At the the study of a defect in HSE06 (with r2SCAN+rVV10's lattice and size correction) level, Br on Te's site in LaAl3Te6 [P4/ncc] shows a bromine donor binding energy below the conduction band edge with the HSE06 hybrid functional of 0.09 eV, an acceptor transition level of the defect above the valence band maximum (HSE06) of 1.87 eV and a HSE06-calculated depth ΔE of the deepest defect level from the closer of E$_{c}$ and E$_{v}$ of 0.09 eV.